Simulation summary

We ran HSE06 ΔSCF on a Zr atom (bonded to 5 O at 2.05 to 2.14 Å; 2.5 Å from the defect's centre; 0.9 Å into the amorphous ZrO2 from the interface) at an O vacancy (charge -1; spin moment 1 μB; 1.9 Å into the amorphous ZrO2 from the interface) in a stack of a-ZrO2/a-Al2O3 stack (remark: atoms' shifts narrowly missed their lab check; one small model of the interface; the mean of any spin-split line) and found that its Zr 3d core-level shift (CLS) referenced to the same atom in the defect-free cell is -2.18 eV.

We ran HSE06 ΔSCF on r2SCAN geometries on Sr on Zr's site next to a vacancy of O in monoclinic ZrO2 [P21/c] (charge 0, on the O site with 3 Zr at 2.05 to 2.16 Å, atom: Zr with 6 O at 2.04 to 2.16 Å, 2.3 Å from the defect) (remark: such values missed their lab check, which had only other elements) and found that its Zr 3d XPS chemical shift relative to the defect-free host is 0.25 eV.

When a Zr atom (bonded to 1 N at 2.02 Å and 7 O at 2.12 to 2.54 Å; bonded to the added N; 1.4 Å into the orthorhombic Hf0.5Zr0.5O2 from the interface) at an O vacancy with added N (charge +1; 0.6 Å into the orthorhombic Hf0.5Zr0.5O2 from the interface) in a stack of orthorhombic Hf0.5Zr0.5O2(100)/amorphous SiO2 stack is calculated with HSE06 ΔSCF (remark: atoms' shifts narrowly missed their lab check; one small model of the interface; the alloy is an ordered stand-in; includes a wider rearrangement of the stack), the Zr 3d core-level shift (CLS) referenced to the same atom in the defect-free cell is 0.05 eV.

We ran PBEsol ΔSCF on r2SCAN geometries on F on O's site next to Zr on Y's site in cubic Y2O3 [Ia-3] (charge -2, on the Y site with 6 O at 2.25 to 2.33 Å, atom: Zr with 5 O at 2.09 to 2.86 Å, part of the defect) (remark: such values missed their lab check, which had only other elements; the ground state's spin is unsure; less sure, as charge may have moved towards the hole) and found that its ΔEB(Zr 3d) relative to Zr_Y (q = +1) is -2.59 eV.